DFT results

rhombohedral CdFeC$_{2}$O$_{6}$ (space group R$\bar{3}$)
functional: DFT (r2SCAN)
formation enthalpy: -1.47 eV per atom

tetragonal CoNiAl$_{2}$ (space group P4/mmm)
functional: DFT (PBEsol)
remark: without LO-TO splitting
ω$_{max}$(Γ): 385 1/cm

trigonal CaSbAsO$_{6}$ (space group P$\bar{3}$1m), in the SrSbAsO$_{6}$ lattice
functional: DFT (r2SCAN)
remark: doubtful: two programs disagree under PBEsol
harmonic mean of the directional hole effective masses: 6.412 m₀

monoclinic BaAl$_{4}$O$_{7}$ (space group C2/c)
functional: MACE-MPA-0 (machine-learned potential)
mean atomic volume: 14.3 Å³/atom

tetragonal MoRh$_{6}$Ga (space group P4/mmm)
functional: SevenNet-0 (machine-learned potential)
formation enthalpy: -0.32 eV per atom

trigonal Pd$_{3}$SeS$_{3}$Te$_{2}$ (space group P3m1)
functional: r2SCAN+D3(BJ)
calculated energy gap: 0.00 eV

monoclinic CsK$_{2}$Au$_{3}$C$_{6}$ (space group C2/m)
functional: evGW0@r2SCAN
calculated energy gap: 3.87 eV

tetragonal SrPt$_{3}$B (space group P4mm)
functional: PET-OMat-S (machine-learned potential)
C$_{44}$: 38.24 GPa
Poisson's ratio (Voigt–Reuss–Hill average): 0.354
polycrystalline longitudinal elastic wave velocity v$_{l}$: 3.927 km/s
S-wave velocity of the polycrystalline material: 1.867 km/s
Debye temperature from elastic constants: 243.6 K

rutile tin(IV) oxide, +3% (100) biaxial strain, out-of-plane dimension fixed
functional: DFT (r2SCAN)
remark: doubtful: two programs disagree under PBEsol
harmonic mean of the directional hole effective masses: 1.560 m₀
E(ε) − E(0): 31.48 meV atom⁻¹

hexagonal Cu$_{2}$NI (space group P$\bar{6}$m2)
functional: DFT (PBEsol)
length of lattice vector a: 3.819 Å
unit-cell parameter c: 16.87 Å
D$_{calc}$: 6.265 g/cc
⟨d$_{NN}$⟩: 2.071 Å

Co5Pt4 (space group I4/mmm)
functional: MS-B86bl
remark: doubtful: it includes the strain energy of another functional's geometry
formation enthalpy: -0.13 eV per atom

ZrSnTeS$_{3}$, sheet
functional: MACE-MPA-0 (machine-learned potential)
remark: doubtful: differences from other cells or methods may come from unequal k-meshes, smearings or other settings
mean 2D Young's modulus: 44.87 N/m

orthorhombic AgSbO (space group Pnma)
functional: DFT (PBEsol)
remark: without LO-TO splitting
ω$_{max}$(Γ): 585 1/cm

monoclinic Pt$_{3}$SSe$_{3}$Te$_{2}$ (space group Cm), +2% (001) biaxial strain, out-of-plane dimension fixed
functional: PET-OMat-S (machine-learned potential)
remark: doubtful: it relaxed to a cell whose proportions differ from the given one's by over 8%
E(ε) − E(0): 9.772 meV atom⁻¹
average in-plane stress (tensile positive): 3.255 GPa

tetragonal MgRuAgIn (space group P$\bar{4}$2m)
functional: DFT (r2SCAN)
near-Fermi-level density of states (DOS, window half-width ≈ 0.4 eV): 0.390 states/eV per atom

Fe2Pt3Pd7 (space group C2/m)
functional: r2SCAN+rVV10
magnetic moment: 0.82 μB per atom

TaSiSe2 (space group P63/mmc)
functional: DFT (r2SCAN)
mean atomic volume: 21.3 Å³/atom

tetragonal Ca$_{5}$Bi$_{2}$O$_{2}$ (space group P4/mmm)
functional: DFT (r2SCAN)
calculated energy gap: 1.02 eV

monoclinic LiSeAsS (space group Cm), +1% biaxial strain parallel to (100)
functional: PBEsol+D3(BJ)
remark: doubtful
harmonic mean of the directional hole effective masses: 0.340 m₀

B2 indium(II) telluride, at p = 1.5 GPa
functional: DFT (r2SCAN)
length of lattice vector a: 3.820 Å
D$_{calc}$: 7.223 g/cc
⟨d$_{NN}$⟩: 3.308 Å
shortest bond length from Te to its first coordination sphere: 3.308 Å
first-shell Te bond distance (max.): 3.308 Å
volumetric change: -3.236 %
experiment: InTe (I4/mcm) at ambient pressure: density = 6.29 g/cm³ (298 K)

Ga2AlP3 (space group Cm), at 2 GPa
functional: DFT (r2SCAN)
calculated direct gap E$_{g}$,dir: 1.954 eV

Co2AuCuN (space group P4/mmm)
functional: BEEF-vdW
remark: not the ground state
mean atomic volume: 11.8 Å³/atom

cubic TiPdNi$_{4}$ (space group F$\bar{4}$3m), [001] axis strained uniaxially by +2.4%
functional: DFT-LDA
calculated energy gap: 0.00 eV

rhombohedral KScSSe (space group R3m)
functional: DFT-LDA
B$_{0}$: 55 GPa